Computed values

Task: estimate the rVV10 result for a Se dopant on a S site (site 1 of 4) in ZrWMo2S8 [P-6m2, hexagonal] (1 in 24) (remark: doubtful: the cells may differ in a second way, such as a distortion that only some of them made, so their differences needn't come from the stated change).
Answer: density of states N(E) averaged over approximately EF ± 0.4 eV 0.138 states/eV per atom